When the surface reaction CHNH_ads → CH_ads + NH_ads over Co(0001) is calculated with harmonic transition-state theory on RPBE//rev-vdW-DF2 (remark: the saddle has no imaginary mode on a rigid slab), the log10 of the forward rate constant in s⁻¹ (200 °C) is 4.3, the log10 of the forward rate constant in s⁻¹ (300 °C) is 5.9, the log10 of the forward rate constant in s⁻¹ (400 °C) is 6.9 and the log10 of the backward rate constant in s⁻¹ (300 °C, per site at unit coverages) is 2.4.

When the reaction AlH2(iPr-amd)* → AlH(iPr-amd)* + H* on Cu(111) (iPr-amd: N,N'-diisopropylacetamidinate) is calculated with harmonic transition-state theory on r2SCAN+rVV10//rev-vdW-DF2 (remark: the same calculation in rev-vdW-DF2 missed its lab check on barriers), the log10 of the forward rate constant in s⁻¹ (200 °C) is 13.0, the log10 of the forward rate constant in s⁻¹ (300 °C) is 13.1, the log10 of the forward rate constant in s⁻¹ (400 °C) is 13.1, the log10 of the backward rate constant in s⁻¹ (300 °C, per site at unit coverages) is 9.9 and the log10 of the reaction probability per collision from the gas (300 °C) is 0.0.

We ran harmonic transition-state theory on rev-vdW-DF2 on the reaction Ni(iPr-amd)2* → Ni(CH3CH(CH3)NC(CH2)NCH(CH3)CH3)(iPr-amd)* + H* on Ni/Si-terminated NiSi(111) (iPr-amd: N,N'-diisopropylacetamidinate) (remark: this method missed its lab check on barriers) and found that its log10 of the forward rate constant in s⁻¹ (200 °C) is 1.2, its log10 of the forward rate constant in s⁻¹ (300 °C) is 3.1, its log10 of the forward rate constant in s⁻¹ (400 °C) is 4.5, its log10 of the backward rate constant in s⁻¹ (300 °C, per site at unit coverages) is -6.0 and its log10 of the reaction probability per collision from the gas (300 °C) is 0.0.

We ran harmonic transition-state theory on RPBE//rev-vdW-DF2 on the reaction Ti(N(CH3)2)2(NH2)* → Ti(N(CH3)2)2(NH)* + H* on N/Ti-terminated TiN(100) and found that its log10 of the forward rate constant in s⁻¹ (200 °C) is 6.5, its log10 of the forward rate constant in s⁻¹ (300 °C) is 7.6, its log10 of the forward rate constant in s⁻¹ (400 °C) is 8.4 and its log10 of the backward rate constant in s⁻¹ (300 °C, per site at unit coverages) is 8.0.

When CoI* → Co* + I* on Si-terminated CoSi$_2$(111) is calculated with harmonic transition-state theory on r2SCAN+rVV10//rev-vdW-DF2 (remark: the same calculation in rev-vdW-DF2 missed its lab check on barriers), the log10 of the forward rate constant in s⁻¹ (200 °C) is 8.8, the log10 of the forward rate constant in s⁻¹ (300 °C) is 9.4, the log10 of the forward rate constant in s⁻¹ (400 °C) is 9.8 and the log10 of the backward rate constant in s⁻¹ (300 °C, per site at unit coverages) is 6.3.

When CH$_2$C(C)C(C)CH$_2$* → 2 CH$_2$CC* on Ru(10-15) is calculated with harmonic transition-state theory on r2SCAN+rVV10//rev-vdW-DF2 (remark: the same calculation in rev-vdW-DF2 missed its lab check on barriers), the log10 of the forward rate constant in s⁻¹ (200 °C) is 3.3, the log10 of the forward rate constant in s⁻¹ (300 °C) is 5.1, the log10 of the forward rate constant in s⁻¹ (400 °C) is 6.4 and the log10 of the backward rate constant in s⁻¹ (300 °C, per site at unit coverages) is -0.8.

When the reaction Ta(N(CH3)2)2(NH)* → Ta(N(CH3)2)2N* + H* on N-terminated ε-TaN(10-11) is calculated with harmonic transition-state theory on optB88-vdW//rev-vdW-DF2 (remark: the same calculation in rev-vdW-DF2 missed its lab check on barriers), the log10 of the forward rate constant in s⁻¹ (200 °C) is 4.0, the log10 of the forward rate constant in s⁻¹ (300 °C) is 5.6, the log10 of the forward rate constant in s⁻¹ (400 °C) is 6.7 and the log10 of the backward rate constant in s⁻¹ (300 °C, per site at unit coverages) is -2.3.

We ran harmonic transition-state theory on optB88-vdW//rev-vdW-DF2 on Ir(CH$_2$CHCH$_2$)* + H* -> Ir* + CH$_3$CHCH$_2$* on iridium(211) (remark: the same calculation in rev-vdW-DF2 missed its lab check on barriers; only an estimate, as no saddle converged) and found that its log10 of the forward rate constant in s⁻¹ (200 °C, per site at unit coverages) is 2.5, its log10 of the forward rate constant in s⁻¹ (300 °C, per site at unit coverages) is 4.3, its log10 of the forward rate constant in s⁻¹ (400 °C, per site at unit coverages) is 5.6 and its log10 of the backward rate constant in s⁻¹ (300 °C, per site at unit coverages) is 9.4.

We ran harmonic transition-state theory on optB88-vdW//rev-vdW-DF2 on CH$_2$* + O* → CH* + OH* on Mo(110) (remark: the same calculation in rev-vdW-DF2 missed its lab check on barriers) and found that its log10 of the forward rate constant in s⁻¹ (200 °C, per site at unit coverages) is 0.8, its log10 of the forward rate constant in s⁻¹ (300 °C, per site at unit coverages) is 2.9, its log10 of the forward rate constant in s⁻¹ (400 °C, per site at unit coverages) is 4.3 and its log10 of the backward rate constant in s⁻¹ (300 °C, per site at unit coverages) is 6.8.

We ran harmonic transition-state theory on rev-vdW-DF2 on the surface reaction CH$_3$C(CH)N_ads → CH$_3$CN_ads + CH_ads over W(110) (remark: this method missed its lab check on barriers) and found that its log10 of the forward rate constant in s⁻¹ (200 °C) is 7.1, its log10 of the forward rate constant in s⁻¹ (300 °C) is 8.2, its log10 of the forward rate constant in s⁻¹ (400 °C) is 8.9 and its log10 of the backward rate constant in s⁻¹ (300 °C, per site at unit coverages) is -1.2.

We ran harmonic transition-state theory on rev-vdW-DF2 on the reaction TiCl4* + H* → TiCl3* + HCl* on Si/Ti-terminated C54-TiSi2(131) (axes a < b < c) (remark: this method missed its lab check on barriers; only an estimate, as no saddle converged; a reactant or product has no intact minimum) and found that its log10 of the forward rate constant in s⁻¹ (200 °C, per site at unit coverages) is 1.4, its log10 of the forward rate constant in s⁻¹ (300 °C, per site at unit coverages) is 3.5 and its log10 of the forward rate constant in s⁻¹ (400 °C, per site at unit coverages) is 5.0.

We ran harmonic transition-state theory on rev-vdW-DF2 on the reaction NbBr2* → NbBr* + Br* on Si-terminated NbSi2(10-12) (remark: this method missed its lab check on barriers; the surface itself rearranges) and found that its log10 of the forward rate constant in s⁻¹ (200 °C) is 9.0, its log10 of the forward rate constant in s⁻¹ (300 °C) is 9.7 and its log10 of the forward rate constant in s⁻¹ (400 °C) is 10.2.

When the reaction H2* + Cl* → HCl* + H* on Ru/Si-terminated CsCl-type RuSi(110) is calculated with harmonic transition-state theory on RPBE//rev-vdW-DF2, the log10 of the forward rate constant in s⁻¹ (200 °C, per site at unit coverages) is 5.7, the log10 of the forward rate constant in s⁻¹ (300 °C, per site at unit coverages) is 6.8, the log10 of the forward rate constant in s⁻¹ (400 °C, per site at unit coverages) is 7.7 and the log10 of the backward rate constant in s⁻¹ (300 °C, per site at unit coverages) is 10.6.

We ran harmonic transition-state theory on r2SCAN+rVV10//rev-vdW-DF2 on CH$_2$CH* → CH$_2$* + CH* over the Si-terminated (011) facet of RhSi (MnP-type structure, b < a < c) (remark: the same calculation in rev-vdW-DF2 missed its lab check on barriers) and found that its log10 of the forward rate constant in s⁻¹ (200 °C) is -4.9, its log10 of the forward rate constant in s⁻¹ (300 °C) is -2.0, its log10 of the forward rate constant in s⁻¹ (400 °C) is 0.0 and its log10 of the backward rate constant in s⁻¹ (300 °C, per site at unit coverages) is 5.8.

We ran harmonic transition-state theory on r2SCAN+rVV10//rev-vdW-DF2 on *CHC → *C2 + *H on the Al/Ni-terminated NiAl(110) facet (remark: the same calculation in rev-vdW-DF2 missed its lab check on barriers) and found that its log10 of the forward rate constant in s⁻¹ (200 °C) is 0.6, its log10 of the forward rate constant in s⁻¹ (300 °C) is 2.8, its log10 of the forward rate constant in s⁻¹ (400 °C) is 4.4 and its log10 of the backward rate constant in s⁻¹ (300 °C, per site at unit coverages) is 3.9.

When the elementary step CH$_3$NHCH$_2$* + * → CH$_3$NHCH* + H* on Ni(111) is calculated with harmonic transition-state theory on r2SCAN+rVV10//rev-vdW-DF2 (remark: the same calculation in rev-vdW-DF2 missed its lab check on barriers), the log10 of the forward rate constant in s⁻¹ (200 °C) is 7.7, the log10 of the forward rate constant in s⁻¹ (300 °C) is 8.6, the log10 of the forward rate constant in s⁻¹ (400 °C) is 9.2 and the log10 of the backward rate constant in s⁻¹ (300 °C, per site at unit coverages) is 8.0.

We ran harmonic transition-state theory on optB88-vdW//rev-vdW-DF2 on the reaction COH* → OH* + C* on Si-terminated hexagonal MoSi2(10-11) (remark: the same calculation in rev-vdW-DF2 missed its lab check on barriers) and found that its log10 of the forward rate constant in s⁻¹ (200 °C) is 5.5, its log10 of the forward rate constant in s⁻¹ (300 °C) is 6.7, its log10 of the forward rate constant in s⁻¹ (400 °C) is 7.6 and its log10 of the backward rate constant in s⁻¹ (300 °C, per site at unit coverages) is -6.2.

We ran harmonic transition-state theory on r2SCAN+rVV10//rev-vdW-DF2 on the surface reaction Al(N(CH$_3$)$_2$)Br(ads) → Al(N(CH$_3$)$_2$)(ads) + Br(ads) on Al$_3$Ti(110) with Al termination (remark: the same calculation in rev-vdW-DF2 missed its lab check on barriers) and found that its log10 of the forward rate constant in s⁻¹ (200 °C) is 3.5, its log10 of the forward rate constant in s⁻¹ (300 °C) is 5.1, its log10 of the forward rate constant in s⁻¹ (400 °C) is 6.2 and its log10 of the backward rate constant in s⁻¹ (300 °C, per site at unit coverages) is 12.9.

When dissociation of adsorbed SiH$_3$OC(CF$_3$)(CHC(CF$_3$)(O)) into adsorbed SiH$_2$OC(CF$_3$)(CHC(CF$_3$)(O)) and an adsorbed H atom on the (211) surface of Rh is calculated with harmonic transition-state theory on RPBE//rev-vdW-DF2 (remark: a much lower path may exist; it probably has a faster way to split; no saddle was found on the path; further bonds break past the saddle), the log10 of the forward rate constant in s⁻¹ (200 °C) is 6.9, the log10 of the forward rate constant in s⁻¹ (300 °C) is 8.4, the log10 of the forward rate constant in s⁻¹ (400 °C) is 9.4, the log10 of the backward rate constant in s⁻¹ (300 °C, per site at unit coverages) is 1.9 and the log10 of the reaction probability per collision from the gas (300 °C) is -7.0.

We ran harmonic transition-state theory on optB88-vdW//rev-vdW-DF2 on the reaction AlI3* → AlI2* + I* on Al-terminated θ-CuAl2(001) (remark: the same calculation in rev-vdW-DF2 missed its lab check on barriers; an earlier saddle may be higher; no saddle was found on the path) and found that its log10 of the forward rate constant in s⁻¹ (200 °C) is 12.2, its log10 of the forward rate constant in s⁻¹ (300 °C) is 12.5, its log10 of the forward rate constant in s⁻¹ (400 °C) is 12.8, its log10 of the backward rate constant in s⁻¹ (300 °C, per site at unit coverages) is 11.5 and its log10 of the reaction probability per collision from the gas (300 °C) is 0.0.

When Ir(CH$_2$CHCH$_2$)(CO)$_2$(ads) → Ir(CH$_2$CHCH$_2$)(CO)(ads) + CO(ads) on IrSi(011) with Si termination, axes b < a < c is calculated with harmonic transition-state theory on rev-vdW-DF2 (remark: this method missed its lab check on barriers; the barrier may be too low, as DFT didn't follow the whole path), the log10 of the forward rate constant in s⁻¹ (200 °C) is 6.3, the log10 of the forward rate constant in s⁻¹ (300 °C) is 7.4, the log10 of the forward rate constant in s⁻¹ (400 °C) is 8.1 and the log10 of the backward rate constant in s⁻¹ (300 °C, per site at unit coverages) is 5.0.

When the reaction CHNH2* → CHNH* + H* on Si-terminated ZrSi2(021) (axes c < a < b) is calculated with harmonic transition-state theory on r2SCAN+rVV10//rev-vdW-DF2 (remark: the same calculation in rev-vdW-DF2 missed its lab check on barriers), the log10 of the forward rate constant in s⁻¹ (200 °C) is 5.5, the log10 of the forward rate constant in s⁻¹ (300 °C) is 6.8, the log10 of the forward rate constant in s⁻¹ (400 °C) is 7.7 and the log10 of the backward rate constant in s⁻¹ (300 °C, per site at unit coverages) is 2.9.

When the surface reaction cyclo[C(CH$_3$)(SiCl)CHCHCHCH](ads) → MeCp(ads) + SiCl(ads) on PtSi(011) with Si termination (b < a < c setting) is calculated with harmonic transition-state theory on rev-vdW-DF2 (remark: this method missed its lab check on barriers; the surface itself rearranges; no saddle, as the path falls straight to the products), the log10 of the forward rate constant in s⁻¹ (200 °C) is 6.8, the log10 of the forward rate constant in s⁻¹ (300 °C) is 8.1 and the log10 of the forward rate constant in s⁻¹ (400 °C) is 9.0.

When the reaction SiH3SiH* → SiH3* + SiH* on Co/Si-terminated CoSi(100) is calculated with harmonic transition-state theory on RPBE//rev-vdW-DF2, the log10 of the forward rate constant in s⁻¹ (200 °C) is 8.6, the log10 of the forward rate constant in s⁻¹ (300 °C) is 9.3, the log10 of the forward rate constant in s⁻¹ (400 °C) is 9.9 and the log10 of the backward rate constant in s⁻¹ (300 °C, per site at unit coverages) is 11.6.